| Compound | Case | Functional | Remark | Result |
|---|---|---|---|---|
| amine-functionalized monoclinic HfO2(001) bearing 3.8 bridging NH2 and 3.8 bridging OH groups per square nanometer | (dimethylamino)trimethylsilane adsorbed, slab cell with a surface area of 1.06 nm² | r2SCAN+rVV10 | the slab has a lower form | change in the cell's dipole moment on adsorption (positive if its positive end points outward) 0.13 e Å; zero-point correction to the adsorption energy 0.03 eV; harmonic entropy of adsorption (250 °C, 1 bar) -178 J/(mol K) |
| clean ruthenium (0001) surface | H2O adsorbed on a full inhibitor layer of (dimethylamino)trimethylsilane (bound by SiMe3(NMe2) → SiC5H14N* + ½ H2; 1.9 per nm²), slab cell with a surface area of 1.57 nm² | r2SCAN+rVV10 | - | change in the cell's dipole moment on adsorption (positive if its positive end points outward) 0.03 e Å; change in work function on adsorption -0.05 eV; zero-point correction to the adsorption energy 0.07 eV; harmonic entropy of adsorption (250 °C, 1 bar) -140 J/(mol K) |